First-principles data

Task: estimate the LDA result for polar orthorhombic (Pca21) HfO2 with Ti on 18.8% of the cation sites (fully relaxed, one Hf26Ti6O64 special quasirandom structure (SQS), single-domain, x_1 along the long axis and x_3 along P, with P referenced to fluorite) (remark: not checked against measurements).
Answer: piezoelectric constant e31 -2.26 C/m², piezoelectric constant e32 -1.86 C/m², piezoelectric constant e15 -0.50 C/m² and piezoelectric constant e24 0.87 C/m²

Task: estimate the r2SCAN result for polar orthorhombic (Pca21) ZrO2 with Ba on 3.12% of the cation sites and compensating vacancies on 1.56% of the O sites ((001) film at -3% biaxial strain, one quasi-random Zr31BaO63 cell, single domain, axis 1 the long one and 3 along the polarization as counted from fluorite) (remark: not checked against measurements).
Answer: piezoelectric constant e31 -0.70 C/m², piezoelectric constant e32 -2.20 C/m², piezoelectric constant e15 -0.03 C/m² and piezoelectric constant e24 0.80 C/m²

Task: estimate the PBEsol result for GaN (wurtzite), Ca content 33.3% and Nb content 16.7% of cation sites (zero stress, one Ga24Ca16Nb8N48 special quasirandom structure (SQS), single-domain) (remark: not checked against measurements).
Answer: piezoelectric constant e31 -0.39 C/m², piezoelectric constant e15 -0.27 C/m² and piezoelectric constant e31,f of a clamped film -1.15 C/m²

Task: estimate the LDA result for Hf0.5Zr0.5O2:Sc (Pca2₁, 6.25% cation-site substitution, 1.56% of O sites vacant for charge balance) ((001) layer strained biaxially by -2%, random alloy modelled by a single Hf15Zr15Sc2O63 SQS, no domain walls, long axis as 1 and polarization direction as 3, fluorite taken as the nonpolar reference) (remark: not checked against measurements).
Answer: piezoelectric constant e31 -0.30 C/m², piezoelectric constant e32 -1.55 C/m², piezoelectric constant e15 0.06 C/m² and piezoelectric constant e24 0.90 C/m²

Q: What does r2SCAN give for AlN (wurtzite), Ca content 33.3% and Ta content 16.7% of cation sites (zero stress, one Al24Ca16Ta8N48 special quasirandom structure (SQS), single-domain) (remark: not checked against measurements)?
A: The piezoelectric constant e31 is -0.35 C/m², the piezoelectric constant e15 is -0.26 C/m² and the piezoelectric constant e31,f of a clamped film is -1.67 C/m².

Q: What does r2SCAN+rVV10 give for ZrO2:Ca (Pca2₁, 9.38% cation-site substitution, 4.69% of O sites vacant for charge balance) (fully relaxed, one Zr29Ca3O61 special quasirandom structure (SQS), single-domain, x_1 along the long axis and x_3 along P, with P referenced to fluorite) (remark: not checked against measurements; the polar phase is strongly distorted)?
A: The piezoelectric constant e31 is -0.39 C/m², the piezoelectric constant e32 is -1.03 C/m², the piezoelectric constant e15 is 0.06 C/m² and the piezoelectric constant e24 is 0.83 C/m².

Q: What does LDA give for Hf0.5Zr0.5O2:Gd (Pca2₁, 6.25% cation-site substitution, 1.56% of O sites vacant for charge balance) ((001) layer strained biaxially by -3%, random alloy modelled by a single Hf15Zr15Gd2O63 SQS, no domain walls, long axis as 1 and polarization direction as 3, fluorite taken as the nonpolar reference) (remark: not checked against measurements)?
A: The piezoelectric constant e31 is -0.19 C/m², the piezoelectric constant e32 is -1.96 C/m², the piezoelectric constant e15 is 0.14 C/m² and the piezoelectric constant e24 is 0.95 C/m².

Q: What does r2SCAN+rVV10 give for polar orthorhombic (Pca21) HfO2 with Ti on 12.5% of the cation sites (fully relaxed, one Hf28Ti4O64 special quasirandom structure (SQS), single-domain, x_1 along the long axis and x_3 along P, with P referenced to fluorite) (remark: not checked against measurements)?
A: The piezoelectric constant e31 is -2.96 C/m², the piezoelectric constant e32 is -2.08 C/m², the piezoelectric constant e15 is -0.51 C/m² and the piezoelectric constant e24 is 0.69 C/m².

Q: What does r2SCAN+rVV10 give for Sc-doped wurtzite ZnO with Sc on 4.17% of cation sites and charge-compensating vacancies on 2.08% of cation sites (zero stress, one Zn45Sc2O48 special quasirandom structure (SQS), single-domain) (remark: not checked against measurements)?
A: The piezoelectric constant e31 is -0.51 C/m², the piezoelectric constant e15 is -0.49 C/m² and the piezoelectric constant e31,f of a clamped film is -1.77 C/m².

Q: What does PBEsol give for GaN (wurtzite), Ca content 16.7% and Si content 16.7% of cation sites ((0001) film, εxx = εyy = -2%, single SQS cell (Ga32Ca8Si8N48), single ferroelectric domain) (remark: not checked against measurements)?
A: The piezoelectric constant e31 is -0.63 C/m², the piezoelectric constant e15 is -0.45 C/m² and the piezoelectric constant e31,f of a clamped film is -0.76 C/m².

Task: estimate the PBEsol result for B-substituted wurtzite GaN (16.7% cation-site substitution) (zero stress, one Ga40B8N48 special quasirandom structure (SQS), single-domain) (remark: not checked against measurements).
Answer: piezoelectric constant e31 -0.43 C/m², piezoelectric constant e15 -0.24 C/m² and piezoelectric constant e31,f of a clamped film -0.34 C/m²

Task: estimate the HSE06 result for GaN (wurtzite), Li content 12.5% and Ti content 25% of cation sites (zero stress, one Ga30Ti12Li6N48 special quasirandom structure (SQS), single-domain) (remark: not checked against measurements).
Answer: piezoelectric constant e31 -0.37 C/m², piezoelectric constant e15 -0.12 C/m² and piezoelectric constant e31,f of a clamped film -0.77 C/m²

Task: estimate the r2SCAN+rVV10 result for Sc-substituted wurtzite AlN (41.7% cation-site substitution) (zero stress, one Al28Sc20N48 special quasirandom structure (SQS), single-domain).
Answer: piezoelectric constant e31 -0.79 C/m², piezoelectric constant e15 -0.21 C/m² and piezoelectric constant e31,f of a clamped film -3.18 C/m²

Task: estimate the PBEsol result for AlN (wurtzite), Ca content 16.7% and Si content 16.7% of cation sites ((0001) film, εxx = εyy = -2%, single SQS cell (Al32Ca8Si8N48), single ferroelectric domain) (remark: not checked against measurements).
Answer: piezoelectric constant e31 -0.75 C/m², piezoelectric constant e15 -0.53 C/m² and piezoelectric constant e31,f of a clamped film -1.02 C/m²

Task: estimate the HSE06 result for Hf0.5Zr0.5O2:Yb (Pca2₁, 12.5% cation-site substitution, 3.12% of O sites vacant for charge balance) (fully relaxed, one Hf14Zr14Yb4O62 special quasirandom structure (SQS), single-domain, x_1 along the long axis and x_3 along P, with P referenced to fluorite) (remark: not checked against measurements).
Answer: piezoelectric constant e31 -0.10 C/m², piezoelectric constant e32 -0.96 C/m², piezoelectric constant e15 0.17 C/m² and piezoelectric constant e24 0.66 C/m²

Q: What does PBEsol give for polar orthorhombic (Pca21) ZrO2 with Gd on 6.25% of the cation sites and compensating vacancies on 1.56% of the O sites ((111) film at +2% biaxial strain, one quasi-random Zr30Gd2O63 cell, single domain, axis 1 the long one and 3 along the polarization as counted from fluorite) (remark: not checked against measurements)?
A: The piezoelectric constant e31 is -1.31 C/m², the piezoelectric constant e32 is -1.69 C/m², the piezoelectric constant e15 is -0.09 C/m² and the piezoelectric constant e24 is 0.97 C/m².

Q: What does PBEsol give for Hf0.5Zr0.5O2:La (Pca2₁, 12.5% cation-site substitution, 3.12% of O sites vacant for charge balance) (fully relaxed, one Hf14Zr14La4O62 special quasirandom structure (SQS), single-domain, x_1 along the long axis and x_3 along P, with P referenced to fluorite) (remark: not checked against measurements)?
A: The piezoelectric constant e31 is -1.07 C/m², the piezoelectric constant e32 is -1.58 C/m², the piezoelectric constant e15 is 0.07 C/m² and the piezoelectric constant e24 is 0.54 C/m².

Q: What does r2SCAN+rVV10 give for polar orthorhombic (Pca21) ZrO2 with Lu on 6.25% of the cation sites and compensating vacancies on 1.56% of the O sites ((001) film at -2% biaxial strain, one quasi-random Zr30Lu2O63 cell, single domain, axis 1 the long one and 3 along the polarization as counted from fluorite) (remark: not checked against measurements)?
A: The piezoelectric constant e31 is -0.45 C/m², the piezoelectric constant e32 is -1.89 C/m², the piezoelectric constant e15 is 0.02 C/m² and the piezoelectric constant e24 is 0.84 C/m².

Q: What does HSE06 give for polar orthorhombic (Pca2_1) Hf0.5Zr0.5O2, Al on 12.5% of cation sites, Si on 6.25% of cation sites, compensating O vacancies on 3.12% of O sites (fully relaxed, one Hf13Zr13Al4Si2O62 special quasirandom structure (SQS), single-domain, x_1 along the long axis and x_3 along P, with P referenced to fluorite) (remark: not checked against measurements; the polar phase is strongly distorted)?
A: The piezoelectric constant e31 is -1.95 C/m², the piezoelectric constant e32 is -1.13 C/m², the piezoelectric constant e15 is -0.45 C/m² and the piezoelectric constant e24 is 0.57 C/m².

Q: What does r2SCAN give for polar orthorhombic (Pca21) Hf0.5Zr0.5O2 with Gd on 12.5% of the cation sites, Ce on 6.25% of the cation sites and compensating vacancies on 3.12% of the O sites (stress-free, one quasi-random Hf13Zr13Gd4Ce2O62 cell, single domain, axis 1 the long one and 3 along the polarization as counted from fluorite) (remark: not checked against measurements; the polar phase is strongly distorted; a more distorted form of the stress-free polar phase is lower)?
A: The piezoelectric constant e31 is 0.89 C/m², the piezoelectric constant e32 is -0.28 C/m², the piezoelectric constant e15 is 0.11 C/m² and the piezoelectric constant e24 is 0.97 C/m².

Q: What does r2SCAN+rVV10 give for polar orthorhombic (Pca21) ZrO2 with Y on 12.5% of the cation sites and compensating vacancies on 3.12% of the O sites, with the dopants filling adjacent cation planes in turn, normal to the polar phase's b axis (stress-free, Zr28Y4O62 cell, single domain, axis 1 the long one and 3 along the polarization as counted from fluorite) (remark: not checked against measurements; the polar phase is strongly distorted)?
A: The piezoelectric constant e31 is -0.27 C/m², the piezoelectric constant e32 is -1.09 C/m², the piezoelectric constant e15 is 0.07 C/m² and the piezoelectric constant e24 is 0.85 C/m².

Task: estimate the HSE06 result for polar orthorhombic (Pca21) ZrO2 with Al on 3.12% of the cation sites, Ga on 3.12% of the cation sites and compensating vacancies on 1.56% of the O sites (stress-free, one quasi-random Zr30AlGaO63 cell, single domain, axis 1 the long one and 3 along the polarization as counted from fluorite) (remark: not checked against measurements).
Answer: piezoelectric constant e31 -1.57 C/m², piezoelectric constant e32 -1.73 C/m², piezoelectric constant e15 -0.25 C/m² and piezoelectric constant e24 0.97 C/m²

Task: estimate the PBEsol result for HfO2:Sc (Pca2₁, 18.8% cation-site substitution, 4.69% of O sites vacant for charge balance) (fully relaxed, one Hf26Sc6O61 special quasirandom structure (SQS), single-domain, x_1 along the long axis and x_3 along P, with P referenced to fluorite) (remark: not checked against measurements; the polar phase is strongly distorted; a more distorted form of the stress-free polar phase is lower).
Answer: piezoelectric constant e31 0.82 C/m², piezoelectric constant e32 -0.50 C/m², piezoelectric constant e15 0.13 C/m² and piezoelectric constant e24 0.87 C/m²

Task: estimate the PBEsol result for AlN (wurtzite), Be content 12.5% and Zr content 12.5% of cation sites (zero stress, one Al36Be6Zr6N48 special quasirandom structure (SQS), single-domain) (remark: not checked against measurements; linear only in small strains).
Answer: piezoelectric constant e31 -0.79 C/m², piezoelectric constant e15 -0.26 C/m² and piezoelectric constant e31,f of a clamped film -1.93 C/m²

Q: What does HSE06 give for Hf-doped wurtzite GaN with Hf on 18.8% of cation sites and charge-compensating vacancies on 6.25% of cation sites (zero stress, one Ga36Hf9N48 special quasirandom structure (SQS), single-domain) (remark: not checked against measurements)?
A: The piezoelectric constant e31 is -0.39 C/m², the piezoelectric constant e15 is -0.26 C/m² and the piezoelectric constant e31,f of a clamped film is -0.87 C/m².

Task: estimate the r2SCAN result for ZrO2:Ga (Pca2₁, 6.25% cation-site substitution, 1.56% of O sites vacant for charge balance) ((111) layer strained biaxially by -1%, random alloy modelled by a single Zr30Ga2O63 SQS, no domain walls, long axis as 1 and polarization direction as 3, fluorite taken as the nonpolar reference) (remark: not checked against measurements; the polar phase is strongly distorted).
Answer: piezoelectric constant e31 -0.65 C/m², piezoelectric constant e32 -2.01 C/m², piezoelectric constant e15 -0.10 C/m² and piezoelectric constant e24 1.41 C/m²

Q: What does LDA give for orthorhombic Pca2_1 ZrO2 doped with Ge on 6.25% of the cation sites, with uncompensated vacancies on 3.12% of the O sites (fully relaxed, one Zr30Ge2O62 special quasirandom structure (SQS), single-domain, x_1 along the long axis and x_3 along P, with P referenced to fluorite) (remark: not checked against measurements)?
A: The piezoelectric constant e31 is -2.43 C/m², the piezoelectric constant e32 is -2.68 C/m², the piezoelectric constant e15 is -0.84 C/m² and the piezoelectric constant e24 is 0.65 C/m².

Q: What does r2SCAN+rVV10 give for ZrO2:Sr (Pca2₁, 6.25% cation-site substitution, 3.12% of O sites vacant for charge balance) ((001) layer strained biaxially by -2%, random alloy modelled by a single Zr30Sr2O62 SQS, no domain walls, long axis as 1 and polarization direction as 3, fluorite taken as the nonpolar reference) (remark: not checked against measurements)?
A: The piezoelectric constant e31 is -0.63 C/m², the piezoelectric constant e32 is -2.34 C/m², the piezoelectric constant e15 is -0.06 C/m² and the piezoelectric constant e24 is 0.64 C/m².

Task: estimate the LDA result for polar orthorhombic (Pca2_1) HfO2, La on 12.5% of cation sites, Ti on 6.25% of cation sites, compensating O vacancies on 3.12% of O sites (fully relaxed, one Hf26La4Ti2O62 special quasirandom structure (SQS), single-domain, x_1 along the long axis and x_3 along P, with P referenced to fluorite) (remark: not checked against measurements; the polar phase is strongly distorted).
Answer: piezoelectric constant e31 0.51 C/m², piezoelectric constant e32 -0.92 C/m², piezoelectric constant e15 0.20 C/m² and piezoelectric constant e24 0.57 C/m²

Task: estimate the PBEsol result for polar orthorhombic (Pca21) ZrO2 with La on 12.5% of the cation sites and compensating vacancies on 3.12% of the O sites, with the dopants filling adjacent cation planes in turn, normal to the polar phase's b axis (zero stress, Zr28La4O62 supercell, single domain, axis 1 ∥ long axis, axis 3 ∥ P (fluorite reference)) (remark: not checked against measurements; linear only in small strains).
Answer: piezoelectric constant e31 -0.39 C/m², piezoelectric constant e32 -1.44 C/m², piezoelectric constant e15 -0.32 C/m² and piezoelectric constant e24 0.57 C/m²

Task: estimate the r2SCAN result for Sc-substituted wurtzite AlN (41.7% cation-site substitution) ((0001) film, εxx = εyy = +3%, single SQS cell (Al28Sc20N48), single ferroelectric domain) (remark: not checked against measurements).
Answer: piezoelectric constant e31 -0.81 C/m², piezoelectric constant e15 -0.04 C/m² and piezoelectric constant e31,f of a clamped film -5.83 C/m²

Q: What does PBEsol give for B-substituted wurtzite GaN (20.8% cation-site substitution) (zero stress, one Ga38B10N48 special quasirandom structure (SQS), single-domain) (remark: not checked against measurements)?
A: The piezoelectric constant e31 is -0.51 C/m², the piezoelectric constant e15 is -0.27 C/m² and the piezoelectric constant e31,f of a clamped film is -0.47 C/m².